Calculated properties

| Crystal | Method | Remark | Valence offset (film less substrate) [eV] | Conduction offset (film less substrate) [eV] |
|---|---|---|---|---|
| PbS(111) (Fm3̄m)/YOF(0001) (R3̄m) | r2SCAN+rVV10 with HSE06 band edges | - | 3.50 | -2.71 |
| Rb₂HgO₂(101) (I4/mmm)/GdVO₄(100) (I4₁/amd) | r2SCAN+rVV10 with HSE06 band edges | 4f levels left out | 1.43 | 0.359 |
| Pnma GeS(001) on C2/c BiVO4(010) | r2SCAN+rVV10 with HSE06 band edges | - | 2.39 | 0.939 |
| P-3m1 MgAl2C2(10-11) on C2/c GdNbO4(110) | r2SCAN+rVV10 with HSE06 band edges | 4f levels left out | 3.90 | 1.24 |
| Si₃Ge(112) (P4̄m2) [diamond structure (110)]/Sr₂Nb₂O₇(010) (Cmc2₁) | r2SCAN+rVV10 with HSE06 band edges | - | 3.53 | 0.307 |
| Sb₂Te₃(0001) (R3̄m)/HfS₂(0001) (P3̄m1), fit 2 | r2SCAN+rVV10 with HSE06 band edges | - | 1.42 | -0.214 |
| NdS₂(010) (P2₁/c)/Ge(100) (Fd3̄m), fit 2 | r2SCAN+rVV10 with HSE06 band edges | 4f levels left out | -0.935 | -0.589 |
| Fm-3m MgO(100) on P-4m2 InGaP2(001) [zincblende (100)], fit 2 | r2SCAN+rVV10 with HSE06 band edges | - | -2.54 | 2.37 |
| Rb₂Se₃(010) (Cmc2₁)/BaTiO₃(100) (P4mm) | r2SCAN+rVV10 with HSE06 band edges | - | 1.84 | 0.101 |
| SrIn₂O₄(001) (Pnma)/SnO₂(100) (P4₂/mnm) | r2SCAN+rVV10 with HSE06 band edges | - | 1.13 | 1.77 |
| RbF(100) (Fm3̄m)/BaSnO₃(100) (Pm3̄m), fit 3 | r2SCAN+rVV10 with HSE06 band edges | - | -2.77 | 2.39 |
| Ba₂OTe(001) (P4/nmm)/Si(100) (Fd3̄m) | r2SCAN+rVV10 with HSE06 band edges | - | -1.44 | -0.139 |